With r2SCAN+SOC, we obtain for SnCrTlS4 in No. 6 a magnetic anisotropy constant of 0.018 MJ/m³ and a magnetic anisotropy energy of 0.020 meV per magnetic atom.
Calculations on BiSnRh2 in No. 187 with r2SCAN meta-GGA yield an interband ε2 (0.5 eV) of 11, an interband ε2 (0.75 eV) of 12, an interband ε2 (1 eV) of 28, an interband ε2 (1.25 eV) of 33, an interband ε2 (1.5 eV) of 17 and an interband ε2 (2 eV) of 13.
With r2SCAN meta-GGA, we obtain for Al5Y4La in No. 123 a volume of 24 Å³ per atom.
Calculations on Co3Cu3Se8 in No. 166 with r2SCAN meta-GGA yield a mean Bader basin volume (Cu) of 13.6 Å³, a mean Bader basin volume (Co) of 10.2 Å³ and a mean Bader basin volume (Se) of 22.6 Å³.
With r2SCAN meta-GGA, we obtain for Bi4Pd2Ir in No. 12 a nearest neighbours (Ir–Bi) of 2.76 Å and a nearest neighbours (Pd–Bi) of 2.77 Å.
With r2SCAN+U, we obtain for Ca2NiWO6 in P21/c a mean Bader basin volume (Ca) of 11.3 Å³, a mean Bader basin volume (Ni) of 8.7 Å³, a mean Bader basin volume (W) of 8.4 Å³ and a mean Bader basin volume (O) of 12.5 Å³.
Calculations on HgBF4 in C2/m with r2SCAN+rVV10 yield a volume of 14 Å³ per atom.
Calculations on Hf3VIn2C2 in P3m1 with r2SCAN meta-GGA yield a states at Fermi level with spin-orbit coupling of 0.33 per eV per atom.
With r2SCAN meta-GGA, we obtain for Ag8SiS6 in No. 31 a field gradient Vzz (Si) of 0.67 ×10²¹ V/m² and a field gradient's asymmetry (Si) of 0.28.
Calculations on Zn4Mg2La in No. 139 with r2SCAN meta-GGA yield a mean Bader basin volume (La) of 23.4 Å³, a mean Bader basin volume (Mg) of 6.8 Å³ and a mean Bader basin volume (Zn) of 24.6 Å³.
With HSE06 hybrid DFT, we obtain for NaInPb in P4/nmm a theoretical band gap with spin-orbit coupling of 0.00 eV.
Calculations on ZnIrRuHf in No. 216 with r2SCAN meta-GGA yield a reflectance (450 nm) of 37 %, a reflectance (550 nm) of 52 %, a reflectance (633 nm) of 56 % and a reflectance (650 nm) of 56 %.
With r2SCAN meta-GGA, we obtain for MnCaSb3 in No. 57 a nearest neighbours (Mn–Sb) of 2.76 Å, a nearest neighbours (Sb–Sb) of 2.96 Å and a nearest neighbours (Ca–Sb) of 3.23 Å.
Calculations on Al2Ni4Sr3 in No. 12 with r2SCAN meta-GGA yield an interband ε2 (3 eV) of 7.9 and an interband ε2 (5 eV) of 3.1.
Calculations on CuNb4C2S in No. 187 with r2SCAN meta-GGA yield a volume of 14 Å³ per atom.
With r2SCAN meta-GGA, we obtain for BaCoIn4 in Pmma a field gradient Vzz (Ba) of -5.16 ×10²¹ V/m², a field gradient's asymmetry (Ba) of 0.48, a quadrupole coupling size (Ba) of 29.4 MHz, a highest NQR line (Ba) of 15.3 MHz, a field gradient Vzz (Co) of 1.60 ×10²¹ V/m² and a field gradient's asymmetry (Co) of 0.74.
Calculations on Pd4B in No. 15 with r2SCAN meta-GGA yield a plasma frequency of 5.22 eV, a rms Fermi velocity of 7.03 ×10⁵ m/s, a resistivity times mean free path of 13.1 ×10⁻¹⁶ Ω m², a lowest plasma frequency of 4.89 eV, a highest plasma frequency of 5.68 eV and a resistivity times mean free path along best axis of 11.3 ×10⁻¹⁶ Ω m².
With r2SCAN meta-GGA, we obtain for PuK2O4 in No. 139 an electron mass (in the ab plane) of 2.5 m_e.
With r2SCAN+rVV10, we obtain for C11H10N2 in P-1 an elastic constant (C24) of -0.8 GPa, an elastic constant (C25) of 0.0 GPa, an elastic constant (C26) of -9.1 GPa, an elastic constant (C34) of -2.5 GPa, an elastic constant (C35) of 4.0 GPa and an elastic constant (C36) of 0.0 GPa.
Calculations on LaNi5Ga2 in Immm with r2SCAN meta-GGA yield a reflectance (450 nm) of 54 %, a reflectance (550 nm) of 59 %, a reflectance (633 nm) of 65 % and a reflectance (650 nm) of 65 %.
With r2SCAN meta-GGA, we obtain for Y2MoRu5B2 in P4/mbm an interband ε2 (0.5 eV) of 46, an interband ε2 (0.75 eV) of 36, an interband ε2 (1 eV) of 28, an interband ε2 (1.25 eV) of 26, an interband ε2 (1.5 eV) of 28 and an interband ε2 (2 eV) of 31.
With r2SCAN+rVV10, we obtain for SbH3C2O4F6 in No. 9 a distance to the next valence band of 0.00 eV.
Calculations on MgLaCsI6 in No. 149 with r2SCAN+rVV10 yield a quadrupole coupling size (La) of 7.19 MHz, a highest NQR line (La) of 1.54 MHz, a field gradient Vzz (Mg) of -0.181 ×10²¹ V/m², a field gradient's asymmetry (Mg) of 0.00, a quadrupole coupling size (Mg) of 0.871 MHz and a highest NQR line (Mg) of 0.261 MHz.
With r2SCAN meta-GGA, we obtain for Ta2W in Cmcm a reflectance (450 nm) of 49 %, a reflectance (550 nm) of 51 %, a reflectance (633 nm) of 53 % and a reflectance (650 nm) of 54 %.
With r2SCAN meta-GGA, we obtain for Sr3IrIn3 in C2/m a states at Fermi level with spin-orbit coupling of 0.61 per eV per atom.
Calculations on Cu2CsH3 in No. 63 with r2SCAN meta-GGA yield a mean Bader charge (Cs) of 0.78 e, a mean Bader charge (Cu) of 0.23 e and a mean Bader charge (H) of -0.41 e.
With r2SCAN meta-GGA, we obtain for L12 Ir3Ta a colour CIELAB (L*) of 80, a colour CIELAB (a*) of -2, a colour CIELAB (b*) of -2 and a colour CIELAB (C*) of 2.
With r2SCAN+SOC, we obtain for VNbMgO6 in No. 102 a r2SCAN gap with the coupling of 1.33 eV.
Calculations on Dy2ZnS2O14Te2 in No. 2 with r2SCAN meta-GGA yield a hole mass (at 3° from a) of 1.9 m_e, a hole mass (at 15° from c) of 38 m_e and a hole mass (at 2° from the normal to the ac plane) of 47 m_e.
With r2SCAN meta-GGA, we obtain for SmCo3B2 in P6/mmm a nearest neighbours (Co–B) of 2.08 Å and a nearest neighbours (Sm–B) of 2.94 Å.
With r2SCAN meta-GGA, we obtain for Pd3IrV2 in No. 25 a resistivity times mean free path along worst axis of 24.5 ×10⁻¹⁶ Ω m².
Calculations on HoTbNa2S4 in No. 10 with HSE06 hybrid DFT (remark: 4f levels left out) yield a theoretical least direct gap of 3.19 eV.